First-principles data

When oxygen vacancy (V_O) in amorphous indium gallium oxide with In:Ga = 1:5 (N = 180 atoms, sample 3) is calculated with DD-PBE0 (remark: a learned potential made the glass; not checked against measurements; corrected for the glass's own relaxation), the Em (long-range, from the deepest site), q = +2 is 1.90 eV.

When an O vacancy near the interface of amorphous HfO2 on amorphous InGaZnO4 (0.7 Å into the amorphous HfO2 from interface 2, total charge +2, reaction: H in the O vacancy + H on a nearby anion → the vacancy + H2) is calculated with HSE06 (remark: one path at one site in one model; not checked against measurements), the barrier height for the reverse reaction is 0.31 eV.

We ran RPBE on rescaled r2SCAN geometries on an additional O atom in a-Ti₃₇Al₂₇C₃₆ (in one cell, at the highest saddle of the easiest endless path, with nearby atoms Al 1.75, Al 1.79, Ti 1.98 Å away, without zero-point energy) (remark: not checked against measurements; for H in metallic glasses such barriers are mostly above the measured ones; a learned potential made the glass) and found that its activation energy of permeability (per atom, from triplet-state O₂ gas) is -2.52 eV and its diffusion activation energy is 1.83 eV.

We ran transition-state theory on optB88-vdW//r2SCAN+rVV10 on the reaction O-[C4H12NSi]* + HfCp2Me2 → O-Hf(C5H5)2Me* + [C4H12NSi]Me (HfCp2Me2 = bis(cyclopentadienyl)dimethylhafnium) at a full inhibitor layer of bis(dimethylamino)dimethylsilane (bound by SiMe2(NMe2)2 + H* → SiC4H12N* + C2H7N; 2.1 per nm²), less one molecule per cell, on amorphous SiO₂ with 4.1 OH/nm² (in-plane cell area 1.45 nm², pressure of the gas 10 Pa) (remark: not checked against measurements; a higher saddle may lie on the way; from a constrained structure, not a true saddle; one patch of a glass that a learned potential made; the reference layer relaxed to a lower form; the slab has a lower form; with estimated vibrations) and found that its common logarithm of the net per-site reaction rate in s⁻¹ at 150 °C, competition from other reactions ignored is -26.0, its common logarithm of the net per-site reaction rate in s⁻¹ at 250 °C, competition from other reactions ignored is -21.3 and its common logarithm of the net per-site reaction rate in s⁻¹ at 350 °C, competition from other reactions ignored is -18.1.

We ran scalar-relativistic Hartree-Fock on an isolated pair of neutral H and Ar atoms (lowest electronic state found, classical scattering by the repulsive part of the potential, by centre-of-mass energy) (remark: not checked against measurements) and found that its momentum transfer cross-section σmt at a collision energy of 100 eV is 0.799 Å², its momentum transfer cross-section σmt at a collision energy of 300 eV is 0.327 Å², its momentum transfer cross-section σmt at a collision energy of 1000 eV is 0.0905 Å² and its momentum transfer cross-section σmt at a collision energy of 3000 eV is 0.0234 Å².

We ran LAK on r2SCAN geometries on a Ga atom (bonded to 4 O at 1.83 to 1.89 Å) (the higher in coupling of 2 such) in a-InGaZnO₄ (cooling rate 270 K/ps) (pristine structure from quench run 4) (remark: such values missed their lab check; a learned potential made the glass) and found that its ⁷¹Ga quadrupole coupling constant (C_Q) is 13.7 MHz.

When the reaction [Co(NH₃)₃(H₂O)₃]³⁺ ⇌ [Co(NH₃)₃(OH)(H₂O)₂]²⁺ + H⁺ in aqueous solution is calculated with ωB97M-V/C-PCM//B3LYP-D4 with no outer waters and a literature proton hydration energy (remark: the same calculation in ωB97M-V/SMD missed its lab check; a species may have a lower form), the −log₁₀ Ka (T = 25 °C) is -6.6.

We ran rev-vdW-DF2//r2SCAN+rVV10 on VOCl₃ adsorbed on hydroxylated α-Al₂O₃(0001) with 15.3 × 10¹⁴ bridging OH per cm² (not dissociated, surface concentration 0.73E14 cm-2) (remark: not checked against measurements) and found that its energy of adsorption, negative when adsorption is favorable is -0.44 eV.

When C on Si's site in ScSi (Cmcm) is calculated with r2SCAN, the point-defect relaxation volume from a 192-site supercell calculation is -14.7 Å3, the minimum interatomic distance between the defect atom and Si is 2.07 Å, the C defect-atom offset from the site center, Δr is 0.27 Å and the Bader net charge of the carbon atom forming the defect is -2.27 e.

We ran PBEsol with a finer k-mesh on r2SCAN+rVV10 geometries on a tetragonal P4mm BaTiO₃(001) ferroelectric capacitor with Fe(001) electrodes under short-circuit boundary conditions (film: 17 cation layers, termination: BaO, electrodes: Fe (bcc) strained to the film, model: abrupt single-domain) (remark: the same calculation in HSE06 missed its lab check; sensitive to the k-mesh; carriers spilled into the film in r2SCAN+rVV10, so barriers and fields reflect a pinned band edge, not the interface) and found that its EC − EF at the interface that the polarisation points away from is -0.15 eV, its Φn (P pointing toward the interface) is -0.22 eV, its Schottky barrier for holes ΦBp (P away from the contact) is 1.95 eV and its Schottky barrier for holes ΦBp (P toward the contact) is 2.03 eV.

We ran HSE06-D3(BJ)//r2SCAN+rVV10 on the clean MgO(100) surface (cell area 1.41 nm²) and found that its valence band edge of the slab, referenced to the vacuum level is -6.10 eV and its LUMO energy of the slab with respect to the vacuum level is -1.22 eV.

We ran HSE06 on a cadmium atom occupying an aluminum lattice site in AlN (charge state -1) (remark: from a small supercell, whose images affect the defect strongly) and found that its smallest eigenvalue of the on-site force-constant matrix of Cd is 13.9 eV/Å², its Cd self-force constant in the principal direction of intermediate stiffness is 14.4 eV/Å² and its on-site spring constant k_max of cadmium in the direction of greatest stiffness is 14.4 eV/Å².